First-principles data

| Formula | Symmetry | Theory | Remark | Theoretical E_gap [eV] |
|---|---|---|---|---|
| Ca2C2At | C2/c | DFT-r2SCAN | - | 0.00 |
| orthorhombic TlNO3 | - | DFT-r2SCAN | - | 3.35 |
| Br6 Ge1 In1 Sc1 | P312 | DFT-HSE06 | - | 3.01 |
| Au1 K2 Sb1 | Cmcm | DFT-HSE06 | - | 1.47 |
| Ca6 Ge2 O1 | Fm-3m | DFT-HSE06 | - | 0.78 |
| B12 Cl1 H12 Tl3 | R-3m | DFT-HSE06 | - | 4.97 |
| Ga1 Se1 Te2 Y4 | P2/m | r2SCAN+rVV10 | - | 0.00 |
| La2NBr2F | Ibam | DFT-HSE06 | - | 3.76 |
| Ag3MnO4 | C2/c | DFT-HSE06 | - | 1.48 |
| Ce12Re5C15 | P-62m | DFT-r2SCAN | - | 0.00 |
| Ba2SiO2S2 | P21/m | DFT-HSE06 | - | 4.33 |
| Ag5 F8 In1 | C2/m | DFT-HSE06 | - | 2.33 |
| ErCuSn | P63/mmc | DFT-HSE06 | 4f levels left out | 0.00 |
| Ag1 Cr1 S4 Zr1 | P2/m | DFT-HSE06 | - | 1.42 |
| Cr1 Li7 N4 | P42/nmc | DFT-HSE06 | - | 1.66 |
| Al1 Mn1 S5 Sr2 | P1 | DFT-HSE06 | - | 1.31 |
| At1 Cs2 Ni1 O6 | C2/m | DFT-HSE06 | - | 2.76 |
| Na2 Pd1 S2 | Cmc21 | DFT-HSE06 | - | 2.03 |
| Li4UPu3Se8 | R-3m | DFT-HSE06 | - | 0.71 |
| SrGaO(BO3) | Pccn | DFT-r2SCAN | - | 4.58 |
| Ni3 Rb2 Se4 | Fddd | DFT-HSE06 | - | 1.81 |
| CH3O3PPb | R-3 | DFT-HSE06 | - | 5.30 |
| RbNaNpO4 | I4mm | DFT-HSE06 | - | 3.64 |
| Rb2Co(SeO4)2·6H2O Tutton's salt | - | r2SCAN+U | - | 3.74 |
| F6 Rb2 Re1 | P-3m1 | DFT-HSE06 | - | 4.13 |
| Br6 Ge1 Rb1 V1 | P312 | DFT-HSE06 | - | 1.65 |
| Al1 Cu1 Ir1 Nb1 | F-43m | DFT-HSE06 | - | 0.52 |
| Ge1 Se3 Sn1 | P21/c | DFT-HSE06 | - | 1.46 |
| Ag1 Se1 Tl1 | P-6m2 | r2SCAN+rVV10 | - | 0.00 |
| Bi1 Ce1 Pd1 | F-43m | DFT-HSE06 | - | 0.52 |
| Co1 Ga1 Ni1 Zn1 | F-43m | DFT-r2SCAN | - | 0.00 |
| Rb2CrSe2 | Ibam | r2SCAN+rVV10 | - | 0.76 |